mBEEF predicts that Ca3O6Sc2 in No. 139 (with the lattice vectors of Ca3Al2O6) (remark: doubtful) has a mean electron mass of 1.33 m_e.

HSE06 predicts that Ca2Sb2SeSr2 in No. 139 has a mean electron mass of 0.29 m_e.

r2SCAN+rVV10 predicts that C3H6O in No. 14 (at a pressure of 1.5 GPa) has a mean electron mass of 2.85 m_e.

HSE06 predicts that Al2BaGa2O7 in No. 176 (at a pressure of 4.5 GPa) has a mean electron mass of 0.38 m_e.

rVV10 gives C8H6N2O2Se4 in No. 2 (with the lattice vectors of C8H6N2O2S4) a mean electron mass of 0.43 m_e.

MS2 gives C2H6Cd in No. 14 a mean electron mass of 0.77 m_e.

r2SCAN gives Ga4GeSb2Te in Fmm2 (Fmm2 order) a mean electron mass of 0.03 m_e.

MS0 predicts that TiSnPtS6 in P3m1 has a mean electron mass of 0.96 m_e.

PBEsol predicts that BaHLi2P in No. 63 has a mean electron mass of 0.40 m_e.

HSE06+D3 predicts that C6H5BrN2 in No. 2 (at a pressure of 1 GPa) (remark: doubtful) has a mean electron mass of 5.30 m_e.

LDA predicts that B3GaN4 in No. 44 has a mean electron mass of 0.56 m_e.

PBEsol predicts that Al7As6InP2 in No. 6 has a mean electron mass of 0.32 m_e.

SCAN predicts that Br6CdNi2 in No. 162 (remark: doubtful) has a mean electron mass of 1.95 m_e.

r2SCAN predicts that CoLiO6Si2 in No. 146 has a mean electron mass of 3.31 m_e.

r2SCAN gives chalcopyrite P2SiZn ((001) biaxial strain, ε∥ = +1.6%, ε⊥ = 0) a mean electron mass of 0.36 m_e. In experiments on unstrained P2SiZn (I-42d), the electron mass is 0.11 m_e (300 K, Hall effect).

HISS+SOC gives C13H9BrN2O2Te in No. 14 (remark: doubtful) a mean electron mass of 3.65 m_e.